DFT results

| formula | case | method | remark | result |
|---|---|---|---|---|
| surface reaction CCHCHCCHCHCH₂CO(ads) + O(ads) → CCHCHCCHCHCHCO(ads) + OH(ads) on Rh(211) | - | harmonic transition-state theory on RPBE//rev-vdW-DF2 | - | common logarithm of the rate constant of the forward reaction in s⁻¹ per site, at 200 °C and unit coverages -1.3; common logarithm of the rate constant of the forward reaction in s⁻¹ per site, at 300 °C and unit coverages 1.2; common logarithm of the rate constant of the forward reaction in s⁻¹ per site, at 400 °C and unit coverages 3.0; common logarithm of the rate constant of the back reaction in s⁻¹ per site, at 300 °C and unit coverages -0.5 |
| CH₂NC(a) → CHNC(a) + H(a) on the Mo(111) facet | - | harmonic transition-state theory on rev-vdW-DF2 | this method missed its lab check on barriers | log10(kf/s⁻¹) at 200 °C 10.1; log10(kf/s⁻¹) at 300 °C 10.6; log10(kf/s⁻¹) at 400 °C 10.9; common logarithm of the rate constant of the back reaction in s⁻¹ per site, at 300 °C and unit coverages 6.6 |
| the reaction Mo(C6H6)2* → Mo(C6H6)* + C6H6* on Si-terminated tetragonal MoSi2(112) | - | harmonic transition-state theory on optB88-vdW//rev-vdW-DF2 | the same calculation in rev-vdW-DF2 missed its lab check on barriers; the path may rise further; only an estimate, as no saddle converged | log10(kf/s⁻¹) at 200 °C -7.8; log10(kf/s⁻¹) at 300 °C -4.2; log10(kf/s⁻¹) at 400 °C -1.6; common logarithm of the rate constant of the back reaction in s⁻¹ per site, at 300 °C and unit coverages -30.1; log10 of the reactive uptake coefficient per gas-surface collision at T = 300 °C -11.6 |
| the reaction CH3OH* → CH2OH* + H* on Al-terminated RuAl(100) | - | harmonic transition-state theory on rev-vdW-DF2 | this method missed its lab check on barriers | log10(kf/s⁻¹) at 200 °C -1.6; log10(kf/s⁻¹) at 300 °C 0.8; log10(kf/s⁻¹) at 400 °C 2.5; common logarithm of the rate constant of the back reaction in s⁻¹ per site, at 300 °C and unit coverages -0.1; log10 of the reactive uptake coefficient per gas-surface collision at T = 300 °C -9.1 |
| CHOH(a) → COH(a) + H(a) on the W(110) facet | - | harmonic transition-state theory on r²SCAN+rVV10//rev-vdW-DF2 | the same calculation in rev-vdW-DF2 missed its lab check on barriers | log10(kf/s⁻¹) at 200 °C 12.1; log10(kf/s⁻¹) at 300 °C 12.2; log10(kf/s⁻¹) at 400 °C 12.4; common logarithm of the rate constant of the back reaction in s⁻¹ per site, at 300 °C and unit coverages 2.5 |
| BC* dissociation into B* and C* on Ru(10-15) | - | harmonic transition-state theory on r²SCAN+rVV10//rev-vdW-DF2 | the same calculation in rev-vdW-DF2 missed its lab check on barriers | log10(kf/s⁻¹) at 200 °C 1.6; log10(kf/s⁻¹) at 300 °C 3.5; log10(kf/s⁻¹) at 400 °C 4.9; common logarithm of the rate constant of the back reaction in s⁻¹ per site, at 300 °C and unit coverages 1.6 |
| the reaction AlClI* → AlI* + Cl* on Al/Sc-terminated Al3Sc(111) | - | harmonic transition-state theory on rev-vdW-DF2 | this method missed its lab check on barriers | log10(kf/s⁻¹) at 200 °C 10.1; log10(kf/s⁻¹) at 300 °C 10.5; log10(kf/s⁻¹) at 400 °C 10.8; common logarithm of the rate constant of the back reaction in s⁻¹ per site, at 300 °C and unit coverages 10.3 |
| cyclo[CCCH(O)CHCH]* → CCHCHCH(C)O* on Ir(211) | - | harmonic transition-state theory on r²SCAN+rVV10//rev-vdW-DF2 | the same calculation in rev-vdW-DF2 missed its lab check on barriers | log10(kf/s⁻¹) at 200 °C 4.6; log10(kf/s⁻¹) at 300 °C 6.1; log10(kf/s⁻¹) at 400 °C 7.1; log10 of the reverse rate constant in s⁻¹ at 300 °C -0.6 |
| CH₃N(CH)CHCN(CH₂)CH₃(a) → CH₃N(C)CHCN(CH₂)CH₃(a) + H(a) on the Co(0001) facet | - | harmonic transition-state theory on optB88-vdW//rev-vdW-DF2 | the same calculation in rev-vdW-DF2 missed its lab check on barriers | log10(kf/s⁻¹) at 200 °C 7.8; log10(kf/s⁻¹) at 300 °C 8.7; log10(kf/s⁻¹) at 400 °C 9.4; common logarithm of the rate constant of the back reaction in s⁻¹ per site, at 300 °C and unit coverages 4.4 |
| SiHF(ads) → SiH(ads) + F(ads) on TiSi₂(111) (C54 phase, Si termination, Si precoverage 17.6 nm⁻²) | surface cell area 1.36 nm² | harmonic transition-state theory on RPBE//rev-vdW-DF2 | the surface itself rearranges; the layer rearranges into a lower form than its reference; the layer has a lower arrangement that the search missed; the search may have missed a lower arrangement of the layer | log10(kf/s⁻¹) at 200 °C -2.7; log10(kf/s⁻¹) at 300 °C 0.0; log10(kf/s⁻¹) at 400 °C 1.9 |
| surface reaction HCl* + O* → OH* + Cl* on the Cu(111) surface | - | harmonic transition-state theory on rev-vdW-DF2 | this method missed its lab check on barriers | common logarithm of the rate constant of the forward reaction in s⁻¹ per site, at 200 °C and unit coverages 12.3; common logarithm of the rate constant of the forward reaction in s⁻¹ per site, at 300 °C and unit coverages 12.3; common logarithm of the rate constant of the forward reaction in s⁻¹ per site, at 400 °C and unit coverages 12.3; common logarithm of the rate constant of the back reaction in s⁻¹ per site, at 300 °C and unit coverages -0.1 |
| the reaction Si2* → 2 Si* on Si-terminated Mo3Si(110) | - | harmonic transition-state theory on rev-vdW-DF2 | this method missed its lab check on barriers | log10(kf/s⁻¹) at 200 °C 8.1; log10(kf/s⁻¹) at 300 °C 8.9; log10(kf/s⁻¹) at 400 °C 9.5; common logarithm of the rate constant of the back reaction in s⁻¹ per site, at 300 °C and unit coverages 8.9 |